Simulation summary

Formula & Case & Functional & Remark & Al 2p3/2 core-level binding energy (CLBE, Fermi-level reference, aligned to one measured peak) [eV] & Aluminum 2p3/2 core-electron binding energy shift (ΔCEBE) from the same level in the substrate [eV] & Al 2p3/2 initial-state shift vs. the substrate line [eV] & Core-hole screening contribution to the Al 2p3/2 BE shift relative to the substrate signal [eV] \\
\hline
adsorbate-free Al(111) & surface Al atom (bonded to 8 Al, and to O of the adsorbate; level with the adsorbate-free surface's top heavy atom; one of 2 alike) beside the adsorbed product of the step OMe* → O* + CH3* (earlier: OMe is adsorbed alone), at a coverage of 0.91/nm² & r2SCAN ΔSCF on r2SCAN+rVV10 geometries & its lab check passed, but had no case like this; the product may have lower forms & 73.10 & 0.45 & 0.34 & 0.11 \\